Calculated properties

Within r²SCAN, Ta substituting for Al at the Σ9 (221)[1-10] symmetric tilt grain boundary in CsCl-type NiAl (1.35 solute atoms per nm²) (remark: not checked against measurements; a lower structure may exist) is found to have a segregation energy from the same sort of site in bulk NiAl (negative if bound) at the most stable site of -0.79 eV.